Computed values

At the r2SCAN+rVV10 level, Ga2Rh2ZrHfMg2 (P-4m2) (P-4m2 order with 33% unlike pairs) (remark: doubtful: it includes the strain energy of another functional's geometry) shows a ΔE relative to the P-4m2 ordered structure (100% unlike pairs) of 29.06 meV/atom.

At the DFT-r2SCAN level, α-WB (-0.5% biaxial strain in the (110) plane) shows a strain perpendicular to the (110) plane of 0.292 %.

According to PET-MAD-S 1.6 (machine-learned potential), AlCaBr6 (Fm-3m) has a bulk modulus B of 24 GPa.

At the DFT-HSE06 level, WV4C4N (R-3m) shows a calculated VBM–CBM gap of 0.0 eV.

According to DFT-PBEsol, AuEu2Ge (Fm-3m) has a total magnetic moment per atom of 3.4 Bohr magnetons per atom.

At the SG4 level, SnO2 (P21/c) (remark: doubtful) shows a one-third of the trace of the high-frequency dielectric tensor of 5.027 and a mean long-wavelength refractive index of 2.242. Measurements on SnO2 (rutile, P42/mnm) find an electronic permittivity of 4 (directional average). Measurements on SnO2 (tetragonal, P42/mnm) find a refractive index of 1.997 (293 K).

At the r2SCAN50 level, Al5As4Sb (Imm2) (+2.4% biaxial strain in the (001) plane) shows a calculated VBM–CBM gap of 3.6 eV.

At the DFT-r2SCAN level, ZnMg3Ba4 (P4/mmm) (+2.4% biaxial strain in the (001) plane, other dimensions held) shows a mean density of states in a window of roughly ±0.2 eV centred on EF of 0.829 states/eV per atom, a strain-induced change in total energy of 5.439 meV/atom and an average in-plane stress (tensile positive) of 0.850 GPa.

At the DFT-PBEsol level, GaKSe2 (I-42d) (on the lattice of KInSe2) shows a hole effective mass (harmonic mean over directions) of 0.592 mₑ.

According to optB86b-vdW, PdCo2GeSi2 (P4/mmm) (at 12 GPa) has a total magnetic moment per atom of 0.2 Bohr magnetons per atom.

According to rVV10, VSnS2Se2 (P-3m1) has a Young's modulus E in the Hill approximation of 51.70 GPa, an elastic stiffness c11 of 108.0 GPa, an elastic stiffness c12 of 37.94 GPa, an elastic stiffness c13 of 18.67 GPa, an elastic stiffness c33 of 37.96 GPa and an elastic stiffness c44 of 11.27 GPa.

At the DFT-r2SCAN level, Ge3SiC2 (Cm) shows a length of lattice vector a of 11.42 angstrom, a b-axis length of 3.439 angstrom, a c lattice constant of 4.986 angstrom, a crystal density of 5.062 g/cm^3, an average nearest-neighbour interatomic distance of 1.865 angstrom and an angle between the a and c axes of the conventional cell of 115.3 degrees.

According to CHGNet 0.3.0 (machine-learned potential), FeCaSrGeO6 (F-43m) has a V/N of 12 Å³ per atom.

At the DFT-HSE06 level, W4HfSe5Te5 (P3m1) shows a mean density of states in a window of roughly ±0.4 eV centred on EF of 0.343 states/eV per atom.

At the DD-RSH-CAM level, SnBrI (Pnma) (on the lattice of SnClI) shows a calculated Eg (direct) of 3.067 eV.

According to PET-OMat-S (machine-learned potential), PtWTiSi3 (Amm2) has a wavenumber of the lowest-lying optical phonon at the Brillouin zone centre (negative if imaginary) of 89.21 cm^-1.